Computed values

We ran r2SCAN+rVV10 on the reaction Mo(CO)6 → Mo(CO)5* + CO at a full inhibitor layer of pyridine (bound by pyridine → pyridine*; 0.9 per nm²) on a-Al$_2$O$_3$ with a surface OH coverage of 7.2 per nm² (slab cell with a surface area of 1.11 nm²) (remark: not checked against measurements; one patch of a glass that a learned potential made; the slab has a lower form) and found that its E$_{TS}$ relative to the separated reactants is 0.17 eV, its reaction barrier from the adsorbed state is 1.06 eV, its reaction energy to the adsorbed products, relative to the separated reactants is -0.42 eV and its reaction energy between isolated reactants and isolated products is -0.07 eV.
We ran B2GP-PLYP-D3(BJ)//ωB97X-D3(BJ) on the gas-phase dissociative ionization e⁻ + GaCpMe → GaMe + Cp⁺ + 2 e⁻ (remark: not checked against measurements) and found that its 0 K thermochemical limit for the reaction is 9.51 eV.
When an In atom (with a share of the trapped electrons; neighbours O at 2.10, 2.21, 2.26 and 2.60 Å; nearest metal In at 2.86 Å; 4.55 Å from the defect) at interstitial H (charge -1; as a hydroxyl; nearest metals Zn at 2.4 Å, Zn at 2.5 Å, In at 2.6 Å, In at 2.6 Å and In at 3.1 Å) in amorphous indium gallium zinc oxide with an atomic ratio of In:Ga:Zn = 5:1:6 is calculated with HSE06 ΔSCF on r2SCAN geometries (remark: not checked against measurements; a learned potential made the glass; it may ionize in a larger cell; metals trap two of the electrons, and in HSE06 such forms are almost never as stable as charge +1; includes a lasting rearrangement of the glass; without the cell's charged background, about 0.2 eV higher per unit of positive charge), the ΔBE(In 3d) relative to the In mean in the defect-free film is -0.21 eV.
We ran r2SCAN+rVV10 on rescaled rev-vdW-DF2 geometries on diffusion of subsurface N toward the Ru(0001) surface (least tightly bound of 6 adsorbed N per cell (10.5 per nm²), returning to its most stable surface site from its most stable site up to 2.15 Å below, with the others kept on the surface) (remark: not checked against measurements) and found that its overall classical barrier height (ZPE excluded) is 1.41 eV.
We ran ωB97M-V//r2SCAN+rVV10 on the reaction HfCl* + F* + HCl(g) → HfCl2* + HF(g) at a top Hf atom (originally bonded to 6 F) on HfF$_4$(100) (A = 1.52 nm² per surface cell) (remark: not checked against measurements; a state may be metastable) and found that its energy of reaction for ligand uptake is 0.31 eV.
When the reaction [C4H9O3P]H* + MoO2Cl2 → [C4H9O3P]MoO2Cl* + HCl at a full inhibitor layer of butylphosphonic acid (bound by BuPO3H2 + OH* → PC4H10O3* + H2O; 4.7 per nm²) on a-Ta$_2$O$_5$ with a surface OH coverage of 4.7 per nm² (surface cell area 1.27 nm², p = 10 Pa) is calculated with transition-state theory on r2SCAN+rVV10 (remark: not checked against measurements; one patch of a glass that a learned potential made; the slab has a lower form; with estimated vibrations), the log10 of the net rate per site in s⁻¹ at 250 °C, ignoring competing reactions is -5.8, the log10 of the net rate per site in s⁻¹ at 400 °C, ignoring competing reactions is -4.5 and the log10 of the net rate per site in s⁻¹ at 550 °C, ignoring competing reactions is -3.6.
When the bcc W(110) / 6 atomic planes of rock-salt TiN(001) / bcc W(110) junction (listed from the bottom up, matched at 15:12:15 surface cells, strained by up to 2.2%, each crystal's close-packed rows turned from the last one's by 8° then 8°) is calculated with PBEsol + Landauer transport (remark: the same calculation in r2SCAN missed its lab check on sharp joins of pure metals; an idealized interface), the specific resistance (resistance × area) is 3.00 fΩ m², the ⟨R⟩, average electron reflection probability is 72.6 % and the area-normalized Landauer conductance is 0.2423 ×10¹⁵ S/m².
When the reaction O-SiMe3* + AlCl3 → O-AlCl2* + SiMe3Cl (inhibitor's displacement; following O-H* + SiMe3(NMe2) → O-SiMe3* + HNMe2; the grafted Si is bonded to one O of the surface) on α-cristobalite SiO2(101) with 4.9 single silanols per nm² (1.63 nm² cell) is calculated with r2SCAN+rVV10 (remark: other bonds change too), the d(Al-O) of the new bond, product is 1.93 Å.
When gaseous Mo2O2Cl8 in the saturated vapor over solid Mo2O2Cl8 (molecular solid crystallizing in P$\bar{1}$, primitive cell containing 1 formula unit) is calculated with rev-vdW-DF2 (remark: this method missed its lab check on differences between like compounds; melting and decomposition are ignored; this functional's sublimation energies depend on the pseudopotentials), the mole fraction in the saturated vapor at a total pressure of 1 Torr is 1.8e-06.
We ran r2SCAN on an O atom (bonded to 1 Ga and 3 Zn; 3.75 Å from the defect) at interstitial H (charge -1; as H on metal; nearest metals Ga at 1.6 Å, Ga at 2.0 Å, Zn at 2.6 Å, Zn at 3.1 Å and In at 3.3 Å) in amorphous indium gallium zinc oxide with an atomic ratio of In:Ga:Zn = 2:1:3 (remark: such values missed their lab check; a learned potential made the glass; usually not the lowest form at this charge) and found that its ¹⁷O C_Q is -2.45 MHz and its asymmetry parameter η of the electric field gradient tensor is 0.76.
When gaseous LaI3 (name: lanthanum triiodide) is calculated with ωB97M-V//ωB97X-D3(BJ) (remark: not checked against measurements; probably a little low, as the bonds to iodine come out too short), the electron affinity (vertical) is 1.61 eV and the E(neutral) − E(anion) at the anion's equilibrium geometry is 1.80 eV.
When a shorted capacitor of wurtzite Al0.67Sc0.33N (0001) between Ti-ended TiC(111) electrodes (8 cation planes thick, ordered alloy with zigzag chains of the rarer cation, rock-salt TiC strained to fit the film, abrupt single-domain model) is calculated with r2SCAN+rVV10 (remark: not checked against measurements; the electrode is strained by up to 7.1%; a band edge is near the Fermi level in r2SCAN+rVV10, so carriers may spill into the film), the P$_z$(film center)/P$_z$(bulk) is 98 %.